DFT results

atomic H adsorbed on Mo(110) precovered with 6.2 I per nm², 1.12 nm² cell / rev-vdW-DF2 (remark: this method missed its lab check on clean surfaces) / reaction energy of formation from gaseous H₂ -0.60 eV / change in adsorption energy relative to the clean surface (positive = weaker binding) 0.11 eV